DFT results

Compound	Symmetry	System	Functional	Remark	Result
Ni5O8	C2/m	-	PET-OMat-S (machine-learned potential)	not the ground state; without LO-TO splitting	top optical phonon 645 cm-1
Ga<sub>3</sub>Fe<sub>13</sub>	Amm2	-	DFT-PBEsol	-	density of states within about 0.4 eV of the Fermi level 0.895 states/eV per atom; spin polarisation near the Fermi level -16.42 %; largest spin moment on one atom 2.395 μB
NbS<sub>3</sub>-I	-	2D form, 2 layers	vdW-DF-cx	-	electron affinity 4.36 eV
AlGaS<sub>3</sub>	-	neutral S vacancy (next to 2 Al and 1 Ga) in a sheet, 20-atom cell	DFT (LDA)	doubtful	electron affinity 4.27 eV
NiPtCo<sub>3</sub>Fe<sub>5</sub>	P4mm	-	EAM (force field)	doubtful: it relaxed to a cell whose proportions differ from the given one's by over 8%	elastic constant C44 123.7 GPa; Poisson's ratio (Hill average) 0.340; longitudinal speed of sound in a polycrystal 5.251 km/s; transverse speed of sound in a polycrystal 2.584 km/s; elastic Debye temperature 382.8 K
YRu4P12	Im-3	-	HISS	-	density of states within about 0.4 eV of the Fermi level 0.131 states/eV per atom
Ga<sub>3</sub>CuLa	I4mm	(100) surface, 4.2 Å film	DFT (LDA)	-	work function 4.28 eV
Nb<sub>3</sub>Ti<sub>3</sub>Ge<sub>2</sub>Si	P-62m	(10-10) surface, 17.7 Å film	r2SCAN+SOC	-	calculated band gap 0.00 eV
NiInF<sub>6</sub>	R-3	(10-10) surface, 4.4 Å film	DFT-HSE06	-	largest spin moment on one atom 2.197 μB
TiPtNi<sub>3</sub>Si<sub>3</sub>	Cmm2	-	DFT-r2SCAN	-	mean distance from Pt to its 12 nearest neighbours 2.608 Å
MgZnSe2	Cm	Ni substituting for Zn (site 1 of 2), under +0.8% of biaxial strain in the (10-10) plane ({211} on the underlying cubic axes), 1 in 8	DD-r2SCANH	doubtful	calculated widest gap near the Fermi level 2.624 eV
Fe<sub>13</sub>Si<sub>2</sub>	C2/m	(001) surface, 14.0 Å film	DFT-HSE06	doubtful	work function 3.70 eV